Compound & Functional & Remark & Formation energy when neutral (from hcp Y, H2 gas and bcc Mo) [eV] \\
\hline
complex of Y_Mo and a nearby H adatom in unsupported monolayer 2H-MoS$_{2}$ & HSE06 & the same atoms are lower as another defect; not checked against measurements & 1.43 \\